Simulation summary

Formula  System  Theory  Remark  Result
gaseous Ni(O2CH)2  name: bis(formato)nickel  ωB97M-V without VV10//ωB97X-D3(BJ)  a ground state's spin is unsure  dipole moment 0.72 D
gaseous 1-C4F8  name: octafluoro-1-butene  ωB97M-V without VV10//ωB97X-D3(BJ)  -  dipole moment 0.98 D; rotationally averaged electronic polarisability in the static limit 8.47 Å3
gaseous CHF2Br  name: bromodifluoromethane  ωB97M-V without VV10//ωB97X-D3(BJ)  -  dipole moment 1.38 D; rotationally averaged electronic polarisability in the static limit 5.73 Å3
gaseous Si(vinyl)F  name: fluoro(vinyl)silicon  ωB97M-V without VV10//ωB97X-D3(BJ)  -  dipole moment 2.12 D
an isolated pair of neutral Se and Zr atoms  lowest electronic state found, positive if the Zr end is positive  scalar-relativistic r2SCAN  -  electric dipole moment μ(r = 0.7 Å) 2.39 D; electric dipole moment μ(r = 0.8 Å) 2.38 D; electric dipole moment μ(r = 0.9 Å) 2.15 D; electric dipole moment μ(r = 1 Å) 1.82 D; electric dipole moment μ(r = 1.1 Å) -0.07 D; electric dipole moment μ(r = 1.2 Å) -2.69 D
gaseous Ti(vinyl)(OMe)3  -  PBE0-D3(BJ)  -  dipole moment 1.97 D; energy of the highest occupied molecular orbital -7.27 eV; calculated HOMO-LUMO energy gap 6.30 eV; zero-point correction 436.4 kJ mol⁻¹; molar entropy under standard conditions of pressure, 298 K 519 J/(mol K); harmonic frequency of the strongest IR band 1202 cm-1
an isolated pair of neutral He and Hg atoms  lowest electronic state found, positive if the Hg end is positive  scalar-relativistic r2SCAN  -  electric dipole moment μ(r = 2.4 Å) -0.60 D; electric dipole moment μ(r = 2.6 Å) -0.39 D; electric dipole moment μ(r = 2.8 Å) -0.25 D; electric dipole moment μ(r = 3 Å) -0.16 D
gaseous ZnH(NH2)  name: amidohydridozinc  ωB97M-V without VV10//ωB97X-D3(BJ)  -  dipole moment 0.72 D
gaseous GeH3Br  -  PBE0-D3(BJ)  -  dipole moment 1.93 D; energy of the highest occupied molecular orbital -8.21 eV; calculated HOMO-LUMO energy gap 7.25 eV; zero-point correction 63.2 kJ mol⁻¹; molar entropy under standard conditions of pressure, 298 K 276 J/(mol K); harmonic frequency of the strongest IR band 832 cm-1
gaseous [ZnFCl]2  -  PBE0-D3(BJ)  -  dipole moment 0.01 D; energy of the highest occupied molecular orbital -9.07 eV; calculated HOMO-LUMO energy gap 6.81 eV; zero-point correction 19.3 kJ mol⁻¹; molar entropy under standard conditions of pressure, 298 K 390 J/(mol K); harmonic frequency of the strongest IR band 507 cm-1
free pair of neutral lithium and tantalum atoms  lowest-lying state found, taken as positive with the positive pole at Ta  scalar-relativistic r2SCAN  -  electric dipole moment μ(r = 1.5 Å) -0.44 D; electric dipole moment μ(r = 1.6 Å) -2.26 D; electric dipole moment μ(r = 1.8 Å) -2.43 D; electric dipole moment μ(r = 2 Å) -2.83 D; electric dipole moment μ(r = 2.2 Å) -3.26 D
gaseous Cu(hfac)(PMe3)  hfac: hexafluoroacetylacetonato  PBE0-D3(BJ)  -  dipole moment 7.34 D; energy of the highest occupied molecular orbital -6.53 eV; calculated HOMO-LUMO energy gap 4.59 eV; zero-point correction 476.6 kJ mol⁻¹; molar entropy under standard conditions of pressure, 298 K 641 J/(mol K); harmonic frequency of the strongest IR band 1230 cm-1
gaseous B(NH2)3  -  PBE0-D3(BJ)  -  dipole moment 0.01 D; energy of the highest occupied molecular orbital -6.64 eV; calculated HOMO-LUMO energy gap 6.36 eV; zero-point correction 217.2 kJ mol⁻¹; molar entropy under standard conditions of pressure, 298 K 318 J/(mol K); harmonic frequency of the strongest IR band 237 cm-1
gaseous HfCl3(OPh)  name: trichloro(phenoxo)hafnium  ωB97M-V without VV10//ωB97X-D3(BJ)  -  dipole moment 2.58 D
gaseous Al(cyclo[NSiH2NHSiH2])(CH3)2  -  ωB97X-D3(BJ)  -  dipole moment 0.12 D
gaseous Ca(C9H19N4)2 (C9H19N4 has SMILES CC(=CC(C)=NN(C)C)[N-]N(C)C)  from the crystal with space group P21/c, 4 formula units per primitive cell  rev-vdW-DF2  -  dipole moment 1.80 D; d_avg(Ca–N) 2.356 Å
gaseous GeMe3(SiMe3)  -  PBE0-D3(BJ)  -  dipole moment 0.41 D; energy of the highest occupied molecular orbital -6.77 eV; calculated HOMO-LUMO energy gap 6.47 eV; zero-point correction 580.3 kJ mol⁻¹; molar entropy under standard conditions of pressure, 298 K 510 J/(mol K); harmonic frequency of the strongest IR band 828 cm-1
gaseous TiF4(NH3)  -  PBE0-D3(BJ)  -  dipole moment 5.28 D; energy of the highest occupied molecular orbital -10.16 eV; calculated HOMO-LUMO energy gap 7.89 eV; zero-point correction 126.5 kJ mol⁻¹; molar entropy under standard conditions of pressure, 298 K 371 J/(mol K); harmonic frequency of the strongest IR band 768 cm-1
free pair of neutral magnesium and osmium atoms  lowest-lying state found, taken as positive with the positive pole at Os  scalar-relativistic r2SCAN  -  electric dipole moment μ(r = 0.6 Å) 3.11 D; electric dipole moment μ(r = 0.7 Å) 0.58 D; electric dipole moment μ(r = 0.8 Å) 0.26 D; electric dipole moment μ(r = 0.9 Å) -1.11 D; electric dipole moment μ(r = 1 Å) -1.95 D; electric dipole moment μ(r = 1.1 Å) -1.93 D